First-principles data

1. gaseous ReS3, name: rhenium trisulfide: ωB97X-D3(BJ) central atom–ligand distance d(Re–S) 2.084 Å, S–Re–S angle 117 °